Simulation summary

reaction of adsorbed HfF₄ with adsorbed SiI₃ to adsorbed HfF₃ and adsorbed SiFI₃ on Si-terminated HfSi(210) (axes b < c < a) by optB88-vdW//rev-vdW-DF2 (remark: the same calculation in rev-vdW-DF2 missed its lab check; an adsorbate has partly split; close to its periodic image, so may depend on the cell's size; a much lower path may exist; only an estimate, as no saddle converged; further bonds break past the saddle) -> ΔE‡ from the separately adsorbed reactants 2.51 eV
clean Si(001)-2×1, reaction Bi (adatom) + Si (top layer) → Bi (top layer) + Si (adatom) (an adatom's exchange into the top layer), 2.36 nm² cell by HSE06-D3(BJ)//r²SCAN+rVV10 (remark: not checked against measurements; its electronic state is in doubt) -> activation barrier 1.14 eV, E_a,rev 1.31 eV
initially bare Si(111), with adatoms and rest atoms (2×2), after adsorbing 5.2 Br per nm², reaction 1/2 Br2(g) → Br(surface), 1.53 nm² cell by RPBE//r²SCAN+rVV10 (remark: r2SCAN+rVV10 missed its lab check on metals; a rebuilt layer, which a real surface needn't reach) -> coverage-averaged reaction energy, 0 → this coverage -1.88 eV, mean energy change of the reaction on going from 3.9 nm⁻² to this coverage -1.53 eV
MgO in Fm-3m, #225, substitutional vanadium impurity at the Mg site, most stable geometry for each charge state by DD-r²SCAN (remark: the supercell may bias an open shell's anisotropy; not checked against measurements) -> diagonal component of the isotropic elastic dipole tensor, P_11 = P_22 = P_33 (charge state 0, positive for lattice expansion) 2.5 eV
Si(001)/SiO₂/HfO₂ stack, Si atom (bonded to 1 H at 1.49 Å, 2 O at 1.63 Å and 1 Si at 2.44 Å; bonded to the added H; 0.5 Å into the amorphous SiO2 from the Si/SiO2 interface at the channel's upper face) at interstitial H (charge 0; spin moment 1 μB; 1.4 Å into the amorphous SiO2 from the Si/SiO2 interface at the channel's upper face) in a stack by r²SCAN ΔSCF on HSE06 geometries (remark: atoms' shifts narrowly missed their lab check; one small model of the interface; the mean of any spin-split line; the frozen core made Si's shifts 12% too large in test molecules; includes this model's interface dipole) -> silicon 2p core-electron binding energy relative to its average inside the Si with the defect absent 2.20 eV
lone W adatom on the Mg-alloyed Cu(100) surface, with Mg in 25% of top-layer sites by GGA-PBEsol (remark: not checked against measurements; the adatom is metastable, as it's lower once it enters or rearranges the surface; functionals disagree on its spin; the added element's arrangement is assumed) -> lowest hopping diffusion barrier 0.945 eV, surface exchange barrier 0.387 eV
the reaction CH3CH(CH3)OH* → CH3CH(CH3)O* + H* on Mo(110) precovered with 2.9 (CH3)3CN per nm², 1.75 nm² cell by rev-vdW-DF2 -> d_TS(O-H), breaking bond 1.19 Å, TS imaginary mode frequency with a frozen slab (absolute value) 1184 cm-1, net adsorbate charge at the transition state from Bader analysis -0.38 e, zero-point energy correction to the forward activation energy -0.16 eV
amorphous ternary oxide containing gallium and zinc in a mole ratio of 1 to 1, Ga atom (bonded to 5 O; to 4 O without the defect; 3.37 Å from the defect) at an O vacancy (charge +2; the missing O was bonded to 2 Ga and 1 Zn; nearest metals Zn at 1.5 Å, Ga at 2.1 Å, Ga at 2.9 Å, Zn at 3.1 Å and Ga at 3.3 Å) by r2SCAN meta-GGA (remark: such values missed their lab check; a learned potential made the glass; includes a lasting rearrangement of the glass) -> ⁷¹Ga quadrupole coupling constant (C_Q) 19.3 MHz, η_Q 0.37
TaSi₂ in P6₂22, #180, solute Pd atoms, element-rich limits at μ_i = μ_i(pure element) or where a vacancy formation energy reaches zero, other compounds neglected by PBEsol on r²SCAN geometries (remark: the same calculation in r2SCAN missed its lab check; this route is in doubt) -> equilibrium activation energy for diffusion by the Ta vacancy mechanism, relative to its most stable site (Ta-rich limit) 10.47 eV, equilibrium activation energy Q for diffusion via Ta vacancies in the Si-rich limit, measured from its lowest-energy site 6.81 eV
reaction Ru(Me-amd)2(CO)2* → Ru(CH3NC(CH3)NCH2)(Me-amd)(CO)2* + H* on Ru(0001) precovered with 5.0 O per nm², 1.59 nm² cell, Me-amd: N,N'-dimethylacetamidinate by rev-vdW-DF2 -> zero-point energy correction to the forward activation energy -0.12 eV
ferroelectric orthorhombic HfO₂, F-Mg pair (F_O–Mg_Hf), most stable geometry for each charge state by r2SCAN meta-GGA (remark: not checked against measurements) -> P_min (q = -1, E_F at VBM), lowest principal value of the elastic dipole tensor P_ij (P > 0 for expansion) -1.5 eV, intermediate principal value of the force dipole tensor (elastic dipole, positive for dilation of the crystal) in the -1 charge state, E_F at the valence band top 1.3 eV, largest eigenvalue of the defect force-dipole tensor at charge -1, with the Fermi level at the valence band edge (positive when the defect expands the lattice) 3.5 eV
amorphous ternary oxide containing indium and zinc in a mole ratio of 2 to 1, O atom (neighbours Zn at 1.94 Å (which has 4 O), In at 2.11 Å (6 O), In at 2.15 Å (5 O)), non-defective cell, melt-quench realization 3, spectrum broadened by 1 eV, photon energies calibrated using the experimental ZnO peak by r²SCAN with a full core hole (remark: not checked against measurements; a learned potential made the glass) -> σ_peak (O K-edge absorption, 1st of 2 peaks) 0.84 Mb, oxygen K-edge photoabsorption cross section at peak 2 of 2 0.76 Mb
aqueous-phase reaction [Sn(NH₃)(H₂O)₄]²⁺ + NH₃ → [Sn(NH₃)₂(H₂O)₂]²⁺ + 2 H₂O by ωB97M-V/SMD//B3LYP-D4 with no outer waters (remark: this method missed its lab check; the method's mean absolute error on like measurements is 9.3 log units) -> base-10 logarithm of the binding constant K at 25 °C 6.5, standard reaction free energy ΔG° at 25 °C -36.8 kJ/mol
amorphous ternary oxide containing indium and gallium in a mole ratio of 1 to 2, Ga atom (bonded to 4 O; 3.50 Å from the defect) at an O vacancy holding one H (charge +1; as H on metal; the missing O was bonded to 2 In and 1 Ga; nearest metals Ga at 1.9 Å, In at 2.7 Å, Ga at 3.0 Å, Ga at 3.2 Å and In at 3.2 Å) by LAK on r²SCAN geometries (remark: such values missed their lab check; a learned potential made the glass) -> ⁷¹Ga quadrupole coupling constant (C_Q) 15.6 MHz
wurtzite AlN, substitutional Ir impurity at the Al site, total spin moment of 2 μB in the 0 charge state and 3 μB in the -1 charge state by HISS (remark: such values missed their lab check) -> free-to-bound emission linewidth at 0 K (electron capture in charge state 0) 0.48 eV, PL FWHM (0 K, hole capture, initial charge -1) 0.45 eV
a-InGaZnO (In:Ga:Zn = 3:1:1), In atom (neighbours O at 2.04, 2.16, 2.39 and 2.51 Å; H at 1.73 Å; nearest metal In at 3.19 Å; 1.73 Å from the defect) at an O vacancy holding one H (charge -1; as H on metal; the missing O was bonded to 2 In and 1 Ga; nearest metals In at 2.0 Å, Ga at 2.2 Å, In at 2.3 Å, In at 3.4 Å and Ga at 3.6 Å) by r²SCAN ΔSCF (remark: not checked against measurements; a learned potential made the glass; metals trap two of the electrons, and in HSE06 such forms are almost never as stable as charge +1; without the cell's charged background, about 0.2 eV higher per unit of positive charge) -> In 3d XPS binding energy shift vs. the mean over In atoms in the defect-free film 0.26 eV
a-InGaZnO (In:Ga:Zn = 3:2:1), O atom (bonded to 2 In and 1 Zn; to 2 In and 2 Zn without the defect; 2.52 Å from the defect) at interstitial H (charge -1; as H on metal; nearest metals Zn at 1.8 Å, In at 1.8 Å, In at 2.7 Å, Zn at 3.3 Å and Zn at 3.3 Å) by LAK on r²SCAN geometries (remark: such values missed their lab check; a learned potential made the glass; usually not the lowest form at this charge; the sign means little, as η is near 1) -> ¹⁷O quadrupolar coupling constant C_Q 4.32 MHz
interstitial H near the interface of monoclinic HfO2(001) on amorphous SiO2, 0.2 Å into the amorphous SiO2 from interface 2, bonded to 1 O at charge +2, bonded to 1 Hf + 1 Si at charge -1, Fermi level at the VBM of monoclinic HfO2, against H2 molecules by HSE06 hybrid DFT (remark: one site in one model; not checked against measurements) -> E^f (q = +2) -2.62 eV, E^f (q = +1) -2.96 eV, E^f (q = -1) 5.42 eV
interstitial H near the interface of amorphous HfO2 on monolayer WS2, 0.4 Å into the monolayer WS2 from interface 2, bonded to 1 O at charge +1, bonded to 1 Hf at charge -1 by HSE06+D3(BJ) (remark: one site in one model; one charge is only metastable; this method missed its lab check) -> trap level E_t(+1/0) measured from E_V of the WS₂ monolayer 4.25 eV, (+1/0) thermodynamic charge transition level referenced to the conduction-band minimum of monolayer WS₂, positive downward -2.19 eV, thermodynamic transition level ε(+1/0) relative to the valence band maximum of amorphous HfO₂ 5.60 eV, trap depth below the conduction band of amorphous HfO₂, +1/0 transition -0.05 eV, trap level E_t(+1/-1) measured from E_V of the WS₂ monolayer 2.72 eV, (+1/-1) thermodynamic charge transition level referenced to the conduction-band minimum of monolayer WS₂, positive downward -0.65 eV
rutile SnO₂ in P4₂/mnm, #136, substitutional Cr impurity at the Sn site, most stable geometry for each charge state by HSE06 hybrid DFT (remark: the supercell may bias an open shell's anisotropy; not checked against measurements) -> slope of defect formation energy vs. (001) biaxial tensile strain, charge state -1, Fermi level at VBM 44 meV/%, first derivative of the defect formation energy with respect to tensile strain, [100] uniaxial stress, q = -1, Fermi level pinned at the top of the valence band 9 meV/%
α-cristobalite SiO2(101) with 4.9 single silanols per nm², band of the C-H stretch of CH3 bonded to N (the lower in wavenumber of 2 such; 4 modes per cell) at the reacting site after the step O-SiMe3* + Sn(NMe2)4 → O-Sn(NMe2)3* + SiMe3(NMe2) (earlier: SiMe3(NMe2) binds at O-H and loses NMe2 as HNMe2), 1.6 nm² cell by GGA-PBEsol (remark: not checked against measurements; the product may have lower forms) -> surface-normal component of the infrared intensity per cell 48 km/mol
LaCl₃(10-10) surface, reaction La(OiPr)* + 2 Cl* → La vacancy + LaCl2(OiPr)(g) at a top La atom (originally bonded to 8 Cl), in-plane supercell area: 1.96 nm2 by ωB97M-V//r²SCAN+rVV10 (remark: not checked against measurements) -> ΔE_des of the etch product 5.50 eV
single hydrogen atom at an oxygen vacancy site in amorphous In-W-Zn oxide, cation ratio In:W:Zn = 3:1:2, mean over sites, Fermi level at the conduction band minimum, against ½O₂ and ½H₂ by HSE06 (relaxed in HSE06) (remark: a learned potential made the glass; not checked against measurements; single trapped electrons weren't searched, and may be lower in hybrids) -> defect formation energy E^f[X^q] for q = +1 3.39 eV
Ni(iPr-amd)2 adsorbed on Ni/Si-terminated NiSi(111) precovered with 1.3 N(CH3)2 per nm², 1.54 nm² cell, iPr-amd: N,N'-diisopropylacetamidinate by rev-vdW-DF2 (remark: this method missed its lab check on clean surfaces; the layer rearranges into a higher form than its reference, and a lower one may exist) -> ΔE_ads (negative for stable adsorption) -2.91 eV, ΔΔE_ads vs. clean surface (positive = weaker binding) 0.65 eV